Crystal  Space group  System  Functional  Remark  Result
hexagonal La2O3  -  H-H pair (H_i–H_i), charge -1, spin 1/2, about C2 symmetry, nucleus: La with 7 O at 2.35 to 2.76 Å, 4.81 Å from the atom with the most spin, mean of 2 alike  HSE06  this charge is never the stable one; the isotropic part lacks core polarization  isotropic HFCC for lanthanum-139 21.3 MHz; anisotropic ¹³⁹La hyperfine coupling constant b (A∥ = a + 2b) 3.35 MHz
cubic Y2O3  Ia-3, No. 206  O-site N, charge-state-specific ground-state geometry  DD-r2SCAN  the supercell may bias an open shell's anisotropy; not checked against measurements  lowest principal elastic dipole moment at charge 0 (positive sign: defect expands the lattice) 0.8 eV; second-largest principal component of the elastic dipole tensor for charge state 0 (positive if the defect expands the lattice) 2.7 eV; P1 in the 0 charge state (elastic dipole principal values ordered P1 ≥ P2 ≥ P3, positive for dilatation of the crystal) 5.2 eV
layered hexagonal (held flat) Al0.67Sc0.33N with Mg on 18.8% of the cation sites and compensating vacancies on 6.25% of the N sites  -  stress-free, one quasi-random Al23Sc16Mg9N45 cell  r2SCAN+rVV10  -  mean Al charge state from Bader partitioning, positive for electron loss 2.49 e; mean Sc charge state from Bader partitioning, positive for electron loss 1.87 e; mean Mg charge state from Bader partitioning, positive for electron loss 1.68 e; mean N charge state from Bader partitioning, positive for electron loss -2.27 e
amorphous In-Ga-Zn oxide (In:Ga:Zn = 1:3:2)  -  O atom (neighbours Ga at 1.81 Å (which has 4 O), In at 2.11 Å (5 O), In at 2.24 Å (6 O)), defect-free, quenched sample 4, 1 eV broadening, energy scale calibrated to ZnO's measured peak  r2SCAN with half a core hole  not checked against measurements; a learned potential made the glass  O K-edge XANES peak height (absolute cross section, peak 1 of 3) 1.02 Mb; O K-edge XANES peak height (absolute cross section, 2nd of 3 peaks) 0.87 Mb; σ_peak (O K-edge XAS, peak 3 of 3) 0.56 Mb
porous low-k organosilicate glass (SiCOH) with two methyl groups per three Si atoms (simulated as Si27C18O45H54)  -  one CO molecule, lowest-energy solute site in one amorphous cell, centred 3.03 Å from the nearest atom of the solute-free host, minimum solute–host separation r(O–H) = 2.77 Å  PBE0-D3(BJ) on r2SCAN+rVV10 geometries  not checked against measurements; the glass is a bond-switching model  incorporation energy relative to the isolated gas species (negative if bound) -0.30 eV
amorphous InGaZnO4  -  In atom (with a share of the trapped electrons; neighbours O at 2.04, 2.19 and 2.22 Å; nearest metal Ga at 2.63 Å; 2.53 Å from the defect) at an O vacancy holding one H (charge -1; as H on metal; the missing O was bonded to 1 In and 3 Ga; nearest metals Ga at 2.0 Å, Ga at 2.2 Å, Ga at 2.5 Å, In at 2.5 Å and In at 2.9 Å)  r²SCAN  not checked against measurements; a learned potential made the glass; metals trap two of the electrons, and in HSE06 such forms are almost never as stable as charge +1; without the cell's charged background, about 0.2 eV higher per unit of positive charge; with the core hole its sign may differ  In 1s XPS binding energy shift (initial-state approximation) referenced to the mean of all In sites in the defect-free film 0.54 eV; initial-state In 1s core-level binding energy shift relative to the same atom in the defect-free structure 0.83 eV
the gas-phase dissociation VCl3(SH) → VCl3 + SH  -  -  ωB97M-V//ωB97X-D3(BJ)  not checked against measurements; unsure, as CCSD(T) disagrees  bond strength (BDE, 0 K) 2.02 eV
gaseous TaMeCl4  -  name: tetrachloro(methyl)tantalum  B2GP-PLYP-D3(BJ)//ωB97X-D3(BJ)  not checked against measurements  vertical ionisation energy (VIE) 10.82 eV; adiabatic ionization energy 9.00 eV; vertical electron affinity (VEA) 1.82 eV; EA (adiabatic) 2.09 eV; anion vertical detachment energy 2.35 eV
zinc-blende AlP  -  P-site C, optimal growth conditions for doping, C at 0 eV and P at -1.11 eV on a chemical-potential scale where the pure elements are 0  r2SCAN with HSE06 band edges + a hydrogenic model with r2SCAN's band mass  not checked against measurements  defect formation energy of the 0 charge state for EF at the valence band edge 2.18 eV
pristine GaAs (110) facet  -  surface Ga atom (bonded to 3 As, and to Cl of the adsorbate; 0.3 Å below the adsorbate-free surface's top heavy atom) beside the adsorbed product of the step MoO2Cl2 → MoO2Cl* + Cl*, at a coverage of 0.74/nm²  HSE06 ΔSCF on r2SCAN+rVV10 geometries  its lab check passed, but had no case like this; the product may have lower forms  gallium 2p3/2 core-electron binding energy shift (ΔCEBE) from the same level in the substrate 0.27 eV
tetragonal (P42/nmc) HfO2 doped with 6.25 at.% Si (cation basis)  -  epitaxially strained to the (111) plane of the polar phase at 0% biaxial strain, in its own lowest-energy orientation, single Hf30Si2O64 SQS  PBEsol  the same calculation in r2SCAN+rVV10 missed its lab check; the tetragonal cell is distorted, and is tetragonal only on average  energy difference from the polar Pca2_1 film, E − E_film(Pca2_1) -5.6 meV per formula unit
W  Im-3m, No. 229  interstitial oxygen atom at the 1/2⟨111⟩ screw dislocation, 1/2⟨111⟩ dislocation, line along ⟨111⟩, one defect every 8.2 Å along the dislocation  r2SCAN on PBEsol geometries  this method missed its lab check  defect–dislocation binding energy, positive for attraction 1.83 eV
amorphous Al2O3 surface bearing 7.2 OH groups per nm²  -  reaction [C2H5O]* + Mo(cht)(CO)3 → [C2H5O]Mo(cht)(CO)2* + CO (Mo(cht)(CO)3 = tricarbonyl(cycloheptatriene)molybdenum) at a full inhibitor layer of ethanol (bound by EtOH + OH* → C2H5O* + H2O; 5.4 per nm²), less one molecule per cell,, supercell area of 1.11 nm²  HSE06-D3(BJ)//r2SCAN+rVV10  not checked against measurements; one patch of a glass that a learned potential made; the slab has a lower form  energy change of reaction from isolated reactants to adsorbed products 0.29 eV; net reaction energy with reactants and products at infinite separation 0.31 eV
cubic In2O3  -  O-Ga pair (O_i–Ga_In), charge 0, on the In site with 6 O at 2.13 to 2.23 Å, atom: O with 1 O at 1.49 Å, 1 Ga at 1.91 Å and 1 In at 2.27 Å, part of the defect  r2SCAN ΔSCF  such values missed their lab check  O 1s core-level binding energy shift from the defect-free crystal 1.76 eV; O 1s BE shift due to initial-state effects, relative to the perfect lattice 1.21 eV; final-state relaxation contribution to the O 1s BE shift from the perfect-lattice value 0.55 eV
aqueous cleavage of the Sn-O bond of Sn(OH)3-OZn(OH)(H2O)2 (a cluster model of an oxide of In, Ga, Zn or Sn, such as IGZO or ITO) by H2O2 (keeping its O-O bond)  -  3 extra explicit H2O, [etchant] = 1 M, incoming ligand coordinates to the metal first  r2SCAN-D4/SMD//B3LYP-D4  this method missed its lab check; includes the metal's uptake of water; the metal may hold too few waters; forms with a further bridge, which can be much lower, were left out  Gibbs free energy of the reactant complex relative to the separated reactants at 25 °C -100.9 kJ/mol; Gibbs free energy of the first transition state (Sn-O bond formation and H transfer) relative to the separated reactants at 25 °C -69.8 kJ/mol; relative free energy ΔG of IM1 at 25 °C (bond still intact, new ligand other than water at the metal centre, separated reactants taken as zero) -117.0 kJ/mol; ΔG(TS2, 2 H transfers) vs. separated reactants at 25 °C -64.3 kJ/mol; free energy of intermediate 2, with the bond unbroken and a new non-aqua ligand on the metal centre, relative to the isolated reactants at 25 °C -66.5 kJ/mol; free energy of the third transition state (Sn-O bond breaking) with respect to the isolated reactants at 25 °C -58.3 kJ/mol
4-atom Au cluster on bare distorted cubic TaN(100)  -  lowest total energy among the structures sampled, no cluster-surface reaction  r2SCAN+rVV10  this method missed its lab check; a larger cell may hold a lower, longer shape; the slab's magnetism may be an artefact; a soft, vacancy-free slab, unlike the real crystal  binding energy per atom relative to isolated adatoms (positive = bound) 0.21 eV; adatom detachment energy (one atom, final state an isolated adatom) 0.30 eV; ΔE per atom relative to bulk metal 0.34 eV; energy released per atom on forming the adsorbed cluster from free gas-phase atoms (positive if exothermic) 3.48 eV; dissociation energy into adsorbed 2-atom and 2-atom clusters 0.37 eV